Computed values

With optB88-vdW, we obtain for Al3B5N5P3 (P3m1) a theoretical Eg of 0.0 eV.
With rVV10, we obtain for trigonal NbSn2TiSe8 (P3m1, #156) a DOS within ~0.4 eV of EF of 0.387 states/eV per atom.
With WC, we obtain for rhombohedral LaFeO3 (lanthanum iron oxide) (R-3c, #167) (spins 90° spiral) a net spin moment of 0.0 Bohr magnetons per atom. In experiments on LaFeO3 (orthorhombic perovskite, Pnma), the saturation moment per atom is 0.0088 μB (single crystal, in a saturating field, weak ferromagnetic moment of canted antiferromagnet, bulk).
With DFT (r2SCAN), we obtain for ZnAl2O4 (Cmcm) a cell length a of 2.778 Å, a cell length b of 9.187 Å, a c of 9.478 Å, a calculated density of 5.033 g/cm^3 and a nearest-neighbor distance averaged over all atoms of 1.906 Å. Measurements on ZnAl2O4 (Fd-3m) find a density of 4.58 g/cm³ (293 K).